| Crystal | System | Theory | Remark | Energy of the crystal that it was cut from relative to the bulk monoclinic (P21/c) phase [meV per cation] |
|---|---|---|---|---|
| unsupported (112) nanosheet comprising 8 cationic layers of t-ZrO2 (P42/nmc) | orientation given for a 3.6 × 3.6 × 5.2 Å bulk cell, each surface carrying 5 adsorbed H2O per 37 Å² | one-shot HSE06 on r2SCAN+rVV10 orbitals and geometries | not checked against measurements | 96.6 |